Computed values

RbSc4Zr3N8 (C2/m) | r2SCAN | bulk modulus 180 GPa
Co<sub>2</sub>Ga<sub>2</sub>GeSb (No. 160) | r2SCAN | bulk modulus 122 GPa
V<sub>2</sub>Fe<sub>3</sub>Co<sub>4</sub>Pd<sub>9</sub> (No. 123) | r2SCAN | bulk modulus 189 GPa
CaHfN2 (P4/nmm) | r2SCAN | bulk modulus 126 GPa
RhNbO<sub>4</sub> (No. 65) | r2SCAN | bulk modulus 248 GPa
NaLiTlMgSbSe4 (R3m) | r2SCAN | bulk modulus 36 GPa
Ti<sub>7</sub>Pd<sub>11</sub>In<sub>2</sub> (No. 123) | r2SCAN | bulk modulus 153 GPa
Fe<sub>2</sub>Co<sub>2</sub>GaTe (No. 174) | r2SCAN | bulk modulus 63 GPa
Mg6Ta10C15 (Im-3m) | r2SCAN | bulk modulus 234 GPa
Bi<sub>2</sub>Sb<sub>2</sub>SiO<sub>8</sub> (No. 54) | r2SCAN | bulk modulus 52 GPa
BiZr<sub>9</sub>Te<sub>17</sub> (No. 156) | r2SCAN | bulk modulus 21 GPa
Sr7Ta2O12 (R32) | r2SCAN | bulk modulus 95 GPa